Simulation summary

| compound | method | E − E_initial [eV] |
|---|---|---|
| SiC: 4H-SiC with 1 B and 1 N added, and 1 C removed, structure ab6cea | PBEsol | -1.48 |
| MoS2: monolayer MoS2 with 1 Ni and 3 O added, structure 281523 | PBEsol | -0.37 |
| Si: silicon with 2 B and 1 Pt added, and 1 Si removed, in charge state −2, structure e9c5d5 | PBEsol | 0.36 |
| InP: InP with 3 P removed, in charge state +1, structure 0c8445 | PBEsol | 0.22 |
| Ge: germanium with 2 C and 1 N added, and 4 Ge removed, in charge state −1, structure 7f9fb6 | PBEsol | -0.27 |
| BN: monolayer hexagonal BN with 1 B, 1 F and 1 O added, and 2 N removed, structure 0ec253 | PBEsol | 1.90 |
| In2O3: In2O3 with 4 F added and 1 O removed, in charge state −1, structure ad4485 | r²SCAN | 0.01 |
| HfO2: polar orthorhombic HfO2 with 1 N added and 3 O removed, in charge state −1, structure 8e328f | r²SCAN | -0.37 |
| InSe: monolayer InSe with 3 S added and 1 Se removed, structure 364dbe | r²SCAN | -2.57 |
| Al2O3: the α-Al2O3(0001) surface with 2 Al and 2 F added, and 1 O removed, structure 8531f0 | PBEsol | 0.32 |
| Ru: the Ru(0001) surface with 1 C, 1 Ru and 3 H added, structure 9cf69e | r²SCAN | -0.13 |
| ZrO2: monoclinic ZrO2 with 1 H added, in charge state +1, structure c6d3de | PBEsol | -0.69 |
| SiO2: α-quartz with 1 F, 1 N and 3 H added, in charge state −1, structure 873466 | r²SCAN | -1.35 |
| InAs: the InAs(110) surface with 1 O and 2 S added, structure 7373be | PBEsol | -2.00 |
| GaN: GaN with 1 Al and 2 H added, and 1 Ga removed, in charge state +2, structure df577a | PBEsol | 0.01 |
| MgO: MgO with 1 C and 2 H added, and 1 Mg removed, in charge state +2, structure 1e2c2c | PBEsol | -6.48 |
| Cu: the Cu(111) surface with 1 F and 2 S added, structure 5dc4fc | PBEsol | -0.90 |
| TiN: the TiN(001) surface with 1 O and 2 H added, and 1 Ti removed, structure f1c886 | PBEsol | -0.61 |
| AlN: AlN with 3 N, 1 Sc and 1 Si added, and 2 Al removed, in charge state +1, structure b63bb8 | PBEsol | 0.71 |